Task: estimate the PBEsol+D3(BJ) result for AlGa$_2$In$_3$N$_6$ (space group #8) (remark: doubtful: it includes the strain energy of another functional's geometry).
Answer: Ga$_5$AlN$_6$–In$_5$AlN$_6$ mixing energy (P31m endmembers as reference) -0.115 meV per atom